DFT results

optPBE-vdW predicts that SnRh$_{2}$Np$_{2}$ (space group P4/mbm) has a net moment of 1.36 μB per atom.
DFT-PBEsol predicts that CrRaF$_{6}$ (space group R$\bar{3}$m) (on the lattice of RaMoF6) has a net moment of 0.25 μB per atom.
DFT-PBEsol gives Fe$_{6}$MnGe$_{6}$ (space group P6/mmm) a net moment of 0.93 μB per atom.
LDA+U+SOC gives Gd$_{3}$ZnO (space group R$\bar{3}$m) (on the lattice of MgGd3O) a net moment of 0.00 μB per atom.
hybrid DFT (HSE06) predicts that an isolated sheet of vanadium(III) oxychloride (VOCl) (+1.2% biaxial strain in its plane) has a net moment of 0.67 μB per atom.
v2-sregTM predicts that TaHfVTe$_{6}$ (space group R3) has a net moment of 0.22 μB per atom.
DFT (r2SCAN) gives Mn$_{3}$Mg$_{4}$S$_{6}$Se (space group R3m) a net moment of 1.07 μB per atom.
vdW-DF-cx gives ZrNiO$_{3}$ (space group R$\bar{3}$) a net moment of 0.00 μB per atom.